Relaxed structures from a DFT study of Ir(hfac)(CO)2 adsorbed on Ir(211) precovered with 2.2 B per nm²

They can include metastable forms and reference structures, such as a clean host or a free molecule. Learned potentials proposed many of the starting structures, and made any amorphous part.

A slab (B4C7F6HIr121O4), relaxed in rev-vdW-DF2 with the first 60 atoms held:
143
Lattice="13.643 0 0 -2.7286 13.3674 0 0 0 27.5" pbc="T T F"
Ir 6.822 0 6
Ir -0.273 1.337 6
Ir 6.276 2.674 6
Ir -0.819 4.01 6
Ir 5.73 5.347 6
Ir -1.364 6.684 6
Ir 5.184 8.02 6
Ir -1.91 9.357 6
Ir 4.639 10.694 6
Ir -2.456 12.031 6
Ir 2.183 0.446 6.788
Ir 8.732 1.782 6.788
Ir 1.637 3.119 6.788
Ir 8.186 4.456 6.788
Ir 1.091 5.792 6.788
Ir 7.64 7.129 6.788
Ir 0.546 8.466 6.788
Ir 7.094 9.803 6.788
Ir 0 11.139 6.788
Ir 6.549 12.476 6.788
Ir 11.187 0.891 7.575
Ir 4.093 2.228 7.575
Ir 10.642 3.565 7.575
Ir 3.547 4.901 7.575
Ir 10.096 6.238 7.575
Ir 3.002 7.575 7.575
Ir 9.55 8.912 7.575
Ir 2.456 10.248 7.575
Ir 9.004 11.585 7.575
Ir 1.91 12.922 7.575
Ir 0 0 8.363
Ir 6.549 1.337 8.363
Ir -0.546 2.674 8.363
Ir 6.003 4.01 8.363
Ir -1.091 5.347 8.363
Ir 5.457 6.684 8.363
Ir -1.637 8.02 8.363
Ir 4.912 9.357 8.363
Ir -2.183 10.694 8.363
Ir 4.366 12.031 8.363
Ir 9.004 0.446 9.151
Ir 1.91 1.782 9.151
Ir 8.459 3.119 9.151
Ir 1.364 4.456 9.151
Ir 7.913 5.792 9.151
Ir 0.819 7.129 9.151
Ir 7.367 8.466 9.151
Ir 0.273 9.803 9.151
Ir 6.822 11.139 9.151
Ir -0.273 12.476 9.151
Ir 4.366 0.891 9.938
Ir 10.914 2.228 9.938
Ir 3.82 3.565 9.938
Ir 10.369 4.901 9.938
Ir 3.274 6.238 9.938
Ir 9.823 7.575 9.938
Ir 2.729 8.912 9.938
Ir 9.277 10.248 9.938
Ir 2.183 11.585 9.938
Ir 8.732 12.922 9.938
Ir 13.338 1.333 10.708
Ir 6.246 2.671 10.707
Ir 12.794 4.009 10.704
Ir 5.705 5.34 10.708
Ir 12.247 6.671 10.702
Ir 5.162 8.017 10.705
Ir 11.707 9.352 10.709
Ir 4.607 10.685 10.701
Ir 11.148 12.03 10.697
Ir 4.066 13.363 10.704
Ir 2.136 0.437 11.475
Ir 8.69 1.77 11.467
Ir 1.594 3.109 11.456
Ir 8.151 4.454 11.453
Ir 1.054 5.788 11.464
Ir 7.606 7.13 11.479
Ir 0.51 8.459 11.469
Ir 7.066 9.788 11.475
Ir -0.041 11.131 11.469
Ir 6.507 12.464 11.474
Ir 11.166 0.875 12.239
Ir 2.989 7.57 12.236
Ir 1.895 12.92 12.236
Ir 4.084 2.229 12.262
Ir 10.638 3.581 12.259
Ir 3.552 4.906 12.261
Ir 10.09 6.268 12.294
Ir 9.53 8.904 12.257
Ir 2.446 10.245 12.263
Ir 9.008 11.552 12.298
Ir 5.984 4.003 13.12
Ir -1.083 5.352 13.128
Ir -1.598 7.986 13.142
Ir -2.158 10.733 13.141
Ir 6.578 1.372 13.178
Ir -0.527 2.714 13.158
Ir 5.51 6.655 13.19
Ir 4.945 9.39 13.18
Ir 4.396 12.015 13.168
Ir -2.671 13.341 13.181
Ir 9.018 0.46 13.812
Ir 1.91 1.806 13.796
Ir 8.426 3.129 13.775
Ir 1.346 4.453 13.778
Ir 7.91 5.758 13.78
Ir 0.827 7.124 13.803
Ir 7.373 8.466 13.809
Ir 0.253 9.793 13.794
Ir 6.803 11.14 13.78
Ir -0.245 12.474 13.812
B 12.654 1.21 14.524
Ir 10.822 2.256 14.542
Ir 3.727 3.558 14.508
Ir 10.286 4.832 14.506
B 4.456 7.865 14.532
B 3.363 13.222 14.534
Ir 4.282 0.913 14.554
Ir 3.2 6.183 14.554
Ir 2.643 8.927 14.556
B 11.14 9.229 14.579
Ir 2.117 11.529 14.56
Ir 8.652 12.927 14.553
Ir 9.788 7.445 14.684
Ir 9.196 10.34 14.681
C 9.557 7.374 16.608
Ir 10.734 9.151 16.562
C 8.934 10.286 16.603
O -2.024 10.83 17.34
F -0.908 13.22 17.339
F 0.611 6.302 17.387
O -1.401 8.004 17.351
O 9.142 6.872 17.59
O 8.339 10.565 17.58
C -0.816 10.873 17.748
C -0.288 8.479 17.758
C 0.079 9.817 17.919
F 1.987 7.828 18.129
F 0.968 12.427 18.128
C 0.712 7.382 18.177
C -0.376 12.295 18.154
H 1.089 10.041 18.253
F 0.451 7.003 19.45
F -0.796 12.549 19.416

A slab (B4C7F6HIr121O4), relaxed in rev-vdW-DF2 with the first 60 atoms held:
143
Lattice="13.643 0 0 -2.7286 13.3674 0 0 0 27.5" pbc="T T F"
Ir 6.822 0 6
Ir -0.273 1.337 6
Ir 6.276 2.674 6
Ir -0.819 4.01 6
Ir 5.73 5.347 6
Ir -1.364 6.684 6
Ir 5.184 8.02 6
Ir -1.91 9.357 6
Ir 4.639 10.694 6
Ir -2.456 12.031 6
Ir 2.183 0.446 6.788
Ir 8.732 1.782 6.788
Ir 1.637 3.119 6.788
Ir 8.186 4.456 6.788
Ir 1.091 5.792 6.788
Ir 7.64 7.129 6.788
Ir 0.546 8.466 6.788
Ir 7.094 9.803 6.788
Ir 0 11.139 6.788
Ir 6.549 12.476 6.788
Ir 11.187 0.891 7.575
Ir 4.093 2.228 7.575
Ir 10.642 3.565 7.575
Ir 3.547 4.901 7.575
Ir 10.096 6.238 7.575
Ir 3.002 7.575 7.575
Ir 9.55 8.912 7.575
Ir 2.456 10.248 7.575
Ir 9.004 11.585 7.575
Ir 1.91 12.922 7.575
Ir 0 0 8.363
Ir 6.549 1.337 8.363
Ir -0.546 2.674 8.363
Ir 6.003 4.01 8.363
Ir -1.091 5.347 8.363
Ir 5.457 6.684 8.363
Ir -1.637 8.02 8.363
Ir 4.912 9.357 8.363
Ir -2.183 10.694 8.363
Ir 4.366 12.031 8.363
Ir 9.004 0.446 9.151
Ir 1.91 1.782 9.151
Ir 8.459 3.119 9.151
Ir 1.364 4.456 9.151
Ir 7.913 5.792 9.151
Ir 0.819 7.129 9.151
Ir 7.367 8.466 9.151
Ir 0.273 9.803 9.151
Ir 6.822 11.139 9.151
Ir -0.273 12.476 9.151
Ir 4.366 0.891 9.938
Ir 10.914 2.228 9.938
Ir 3.82 3.565 9.938
Ir 10.369 4.901 9.938
Ir 3.274 6.238 9.938
Ir 9.823 7.575 9.938
Ir 2.729 8.912 9.938
Ir 9.277 10.248 9.938
Ir 2.183 11.585 9.938
Ir 8.732 12.922 9.938
Ir 13.346 1.333 10.707
Ir 6.239 2.675 10.704
Ir 12.795 4.009 10.704
Ir 5.699 5.339 10.707
Ir 12.25 6.677 10.706
Ir 5.156 8.016 10.706
Ir 11.708 9.354 10.706
Ir 4.601 10.68 10.696
Ir 11.158 12.026 10.701
Ir 4.068 13.363 10.709
Ir 8.149 4.447 11.45
Ir 2.15 0.435 11.479
Ir 8.693 1.771 11.472
Ir 1.599 3.105 11.461
Ir 1.054 5.787 11.458
Ir 7.595 7.123 11.474
Ir 0.504 8.464 11.475
Ir 7.052 9.793 11.47
Ir -0.033 11.14 11.474
Ir 6.511 12.471 11.47
Ir 11.171 0.89 12.237
Ir 2.983 7.584 12.237
Ir 9.529 8.906 12.237
Ir 4.093 2.197 12.297
Ir 10.64 3.563 12.26
Ir 3.55 4.887 12.258
Ir 10.094 6.238 12.259
Ir 2.432 10.278 12.297
Ir 9.005 11.586 12.262
Ir 1.899 12.922 12.26
Ir 6.584 1.37 13.144
Ir 5.995 4.003 13.117
Ir 12.548 5.343 13.135
Ir 4.401 12.015 13.14
Ir -0.536 2.708 13.159
Ir 5.508 6.655 13.182
Ir -1.603 7.98 13.169
Ir 4.943 9.39 13.169
Ir -2.151 10.738 13.181
Ir -2.674 13.349 13.193
Ir 9.032 0.449 13.821
Ir 1.915 1.809 13.793
Ir 8.435 3.139 13.784
Ir 1.329 4.46 13.772
Ir 7.903 5.76 13.782
Ir 0.816 7.106 13.795
Ir 7.393 8.473 13.818
Ir 0.257 9.791 13.785
Ir 6.801 11.137 13.784
Ir -0.27 12.475 13.806
B 12.633 1.197 14.528
Ir 3.712 3.604 14.508
Ir 10.277 4.882 14.506
Ir 3.194 6.18 14.542
B 4.475 7.856 14.531
B 11.004 9.197 14.52
Ir 10.822 2.253 14.558
Ir 9.75 7.514 14.554
Ir 2.649 8.865 14.55
Ir 9.199 10.274 14.557
Ir 8.669 12.864 14.56
B 3.494 13.25 14.586
Ir 4.291 0.998 14.688
Ir 2.145 11.465 14.681
C 4.046 0.969 16.611
C 1.88 11.406 16.602
Ir 3.092 13.156 16.567
F 6.533 10.201 17.346
O 4.564 11.959 17.348
O 6.759 1.436 17.354
F 7.939 3.792 17.378
O 3.466 1.266 17.593
O 1.44 10.916 17.579
C 7.971 1.437 17.754
C 5.694 12.395 17.752
C 8.834 0.351 17.915
F 9.811 2.931 18.105
F 7.945 11.668 18.138
H 9.852 0.542 18.243
C 8.463 2.84 18.166
C 6.657 11.261 18.161
F 8.086 3.089 19.441
F 6.367 10.862 19.421

A slab (B4C7F6HIr121O4), relaxed in rev-vdW-DF2 with the first 60 atoms held:
143
Lattice="13.643 0 0 -2.7286 13.3674 0 0 0 27.5" pbc="T T F"
Ir 6.822 0 6
Ir -0.273 1.337 6
Ir 6.276 2.674 6
Ir -0.819 4.01 6
Ir 5.73 5.347 6
Ir -1.364 6.684 6
Ir 5.184 8.02 6
Ir -1.91 9.357 6
Ir 4.639 10.694 6
Ir -2.456 12.031 6
Ir 2.183 0.446 6.788
Ir 8.732 1.782 6.788
Ir 1.637 3.119 6.788
Ir 8.186 4.456 6.788
Ir 1.091 5.792 6.788
Ir 7.64 7.129 6.788
Ir 0.546 8.466 6.788
Ir 7.094 9.803 6.788
Ir 0 11.139 6.788
Ir 6.549 12.476 6.788
Ir 11.187 0.891 7.575
Ir 4.093 2.228 7.575
Ir 10.642 3.565 7.575
Ir 3.547 4.901 7.575
Ir 10.096 6.238 7.575
Ir 3.002 7.575 7.575
Ir 9.55 8.912 7.575
Ir 2.456 10.248 7.575
Ir 9.004 11.585 7.575
Ir 1.91 12.922 7.575
Ir 0 0 8.363
Ir 6.549 1.337 8.363
Ir -0.546 2.674 8.363
Ir 6.003 4.01 8.363
Ir -1.091 5.347 8.363
Ir 5.457 6.684 8.363
Ir -1.637 8.02 8.363
Ir 4.912 9.357 8.363
Ir -2.183 10.694 8.363
Ir 4.366 12.031 8.363
Ir 9.004 0.446 9.151
Ir 1.91 1.782 9.151
Ir 8.459 3.119 9.151
Ir 1.364 4.456 9.151
Ir 7.913 5.792 9.151
Ir 0.819 7.129 9.151
Ir 7.367 8.466 9.151
Ir 0.273 9.803 9.151
Ir 6.822 11.139 9.151
Ir -0.273 12.476 9.151
Ir 4.366 0.891 9.938
Ir 10.914 2.228 9.938
Ir 3.82 3.565 9.938
Ir 10.369 4.901 9.938
Ir 3.274 6.238 9.938
Ir 9.823 7.575 9.938
Ir 2.729 8.912 9.938
Ir 9.277 10.248 9.938
Ir 2.183 11.585 9.938
Ir 8.732 12.922 9.938
Ir 13.344 1.331 10.707
Ir 6.248 2.666 10.7
Ir 12.796 4.01 10.702
Ir 5.706 5.338 10.697
Ir 12.251 6.676 10.703
Ir 5.155 8.017 10.707
Ir 11.707 9.354 10.701
Ir 4.599 10.684 10.697
Ir 11.158 12.03 10.699
Ir 4.064 13.362 10.706
Ir 8.158 4.45 11.448
Ir 2.145 0.447 11.488
Ir 8.686 1.769 11.479
Ir 1.599 3.101 11.475
Ir 1.066 5.787 11.459
Ir 7.592 7.123 11.476
Ir 0.508 8.455 11.463
Ir 7.051 9.792 11.469
Ir -0.04 11.139 11.468
Ir 6.507 12.471 11.47
Ir 11.165 0.89 12.236
Ir 9.53 8.905 12.235
Ir 4.097 2.251 12.282
Ir 10.643 3.566 12.26
Ir 3.547 4.894 12.27
Ir 10.095 6.237 12.258
Ir 2.991 7.538 12.275
Ir 2.435 10.245 12.263
Ir 9.004 11.585 12.261
Ir 1.896 12.951 12.274
Ir 6.016 4.01 13.086
Ir -1.092 5.347 13.14
Ir 6.575 1.379 13.177
Ir -0.525 2.708 13.163
Ir 5.502 6.644 13.161
Ir -1.612 7.986 13.161
Ir 4.947 9.391 13.16
Ir -2.166 10.733 13.168
Ir 4.42 12 13.15
Ir -2.673 13.351 13.19
Ir 1.318 4.48 13.749
Ir 9.036 0.451 13.819
Ir 1.927 1.798 13.813
Ir 8.443 3.144 13.785
Ir 7.912 5.763 13.783
Ir 0.794 7.126 13.79
Ir 7.399 8.47 13.816
Ir 0.234 9.782 13.778
Ir 6.808 11.131 13.784
Ir -0.269 12.446 13.802
B 4.394 7.854 14.44
B 3.35 13.188 14.45
B 12.628 1.194 14.523
Ir 3.803 3.591 14.523
Ir 10.286 4.884 14.508
B 11.009 9.2 14.529
Ir 10.828 2.256 14.557
Ir 9.755 7.517 14.553
Ir 2.613 8.953 14.558
Ir 9.202 10.273 14.556
Ir 2.109 11.492 14.562
Ir 8.67 12.863 14.559
Ir 4.271 0.873 14.726
Ir 3.2 6.178 14.744
Ir 2.573 2.155 16.401
O 4.229 4.034 16.482
C 3.921 5.356 16.6
C 4.327 1.066 16.675
C 2.552 5.814 16.823
F 6.239 5.889 16.801
O 1.274 3.709 16.901
C 1.407 4.965 16.991
F -0.98 4.991 17.149
F 0.02 6.931 17.053
C 1.582 0.889 17.319
H 2.436 6.801 17.276
C 5.035 6.079 17.369
C 0.122 5.662 17.505
F 4.815 7.412 17.465
O 4.925 0.869 17.67
O 0.935 0.038 17.762
F 5.091 5.586 18.631
F 0.173 5.711 18.861

A slab (B4C7F6HIr121O4), relaxed in rev-vdW-DF2 with the first 60 atoms held:
143
Lattice="13.643 0 0 -2.7286 13.3674 0 0 0 27.5" pbc="T T F"
Ir 6.822 0 6
Ir -0.273 1.337 6
Ir 6.276 2.674 6
Ir -0.819 4.01 6
Ir 5.73 5.347 6
Ir -1.364 6.684 6
Ir 5.184 8.02 6
Ir -1.91 9.357 6
Ir 4.639 10.694 6
Ir -2.456 12.031 6
Ir 2.183 0.446 6.788
Ir 8.732 1.782 6.788
Ir 1.637 3.119 6.788
Ir 8.186 4.456 6.788
Ir 1.091 5.792 6.788
Ir 7.64 7.129 6.788
Ir 0.546 8.466 6.788
Ir 7.094 9.803 6.788
Ir 0 11.139 6.788
Ir 6.549 12.476 6.788
Ir 11.187 0.891 7.575
Ir 4.093 2.228 7.575
Ir 10.642 3.565 7.575
Ir 3.547 4.901 7.575
Ir 10.096 6.238 7.575
Ir 3.002 7.575 7.575
Ir 9.55 8.912 7.575
Ir 2.456 10.248 7.575
Ir 9.004 11.585 7.575
Ir 1.91 12.922 7.575
Ir 0 0 8.363
Ir 6.549 1.337 8.363
Ir -0.546 2.674 8.363
Ir 6.003 4.01 8.363
Ir -1.091 5.347 8.363
Ir 5.457 6.684 8.363
Ir -1.637 8.02 8.363
Ir 4.912 9.357 8.363
Ir -2.183 10.694 8.363
Ir 4.366 12.031 8.363
Ir 9.004 0.446 9.151
Ir 1.91 1.782 9.151
Ir 8.459 3.119 9.151
Ir 1.364 4.456 9.151
Ir 7.913 5.792 9.151
Ir 0.819 7.129 9.151
Ir 7.367 8.466 9.151
Ir 0.273 9.803 9.151
Ir 6.822 11.139 9.151
Ir -0.273 12.476 9.151
Ir 4.366 0.891 9.938
Ir 10.914 2.228 9.938
Ir 3.82 3.565 9.938
Ir 10.369 4.901 9.938
Ir 3.274 6.238 9.938
Ir 9.823 7.575 9.938
Ir 2.729 8.912 9.938
Ir 9.277 10.248 9.938
Ir 2.183 11.585 9.938
Ir 8.732 12.922 9.938
Ir 13.345 1.333 10.709
Ir 6.249 2.673 10.709
Ir 12.797 4.006 10.705
Ir 5.701 5.339 10.712
Ir 12.251 6.677 10.702
Ir 5.157 8.016 10.704
Ir 11.707 9.352 10.704
Ir 4.602 10.685 10.694
Ir 11.158 12.027 10.699
Ir 4.065 13.361 10.704
Ir 2.141 0.449 11.497
Ir 8.687 1.77 11.478
Ir 1.603 3.098 11.483
Ir 8.154 4.449 11.451
Ir 1.058 5.78 11.459
Ir 7.592 7.121 11.476
Ir 0.505 8.456 11.464
Ir 7.054 9.791 11.467
Ir -0.038 11.139 11.466
Ir 6.508 12.471 11.47
Ir 11.164 0.889 12.237
Ir 2.991 7.554 12.236
Ir 9.526 8.903 12.234
Ir 4.097 2.236 12.254
Ir 10.641 3.565 12.261
Ir 3.556 4.883 12.288
Ir 10.097 6.238 12.261
Ir 2.437 10.253 12.258
Ir 9.007 11.585 12.262
Ir 1.897 12.948 12.277
Ir 5.992 4.005 13.123
Ir 12.544 5.348 13.125
Ir 4.424 11.994 13.148
Ir 6.577 1.378 13.169
Ir -0.524 2.709 13.17
Ir 5.511 6.656 13.185
Ir -1.603 7.983 13.168
Ir 4.944 9.38 13.164
Ir -2.16 10.73 13.171
Ir -2.673 13.344 13.188
Ir 9.032 0.448 13.82
Ir 1.933 1.803 13.816
Ir 8.438 3.142 13.786
Ir 1.311 4.491 13.772
Ir 7.908 5.761 13.783
Ir 0.815 7.127 13.798
Ir 7.396 8.471 13.819
Ir 0.247 9.784 13.781
Ir 6.809 11.128 13.781
Ir -0.263 12.437 13.807
B 12.619 1.19 14.512
Ir 10.282 4.882 14.509
Ir 3.184 6.234 14.547
B 4.473 7.877 14.534
Ir 2.642 8.925 14.539
B 11.006 9.195 14.523
B 3.387 13.184 14.458
Ir 10.819 2.255 14.559
Ir 3.745 3.619 14.6
Ir 9.753 7.515 14.555
Ir 9.202 10.273 14.557
Ir 2.123 11.492 14.558
Ir 8.666 12.86 14.558
Ir 4.301 0.863 14.698
Ir 2.606 2.04 16.421
C 3.902 3.729 16.528
C 4.279 0.857 16.662
O 1.121 3.29 17.044
F -0.842 5.076 16.984
O 1.578 0.442 17.182
F 11.256 11.49 17.337
C -0.003 2.91 17.524
O 4.317 4.205 17.521
C 0.382 0.49 17.623
O 4.787 0.495 17.661
C 13.207 1.611 17.784
C 12.729 4.095 17.9
F 11.438 3.717 18.019
F 9.427 12.43 18.076
C 10.777 12.485 18.098
H 12.2 1.468 18.17
F -0.515 4.6 19.091
F -2.462 12.276 19.374
